Computed values

adsorbed MoCl5 on a bare monoclinic HfO2 (001) surface (coverage 0.95 per nm², intact) was studied in r2SCAN+rVV10 (remark: not checked against measurements; the surface is metastable, as it has a lower form), where its energy of adsorption, negative when adsorption is favorable equals -3.83 eV.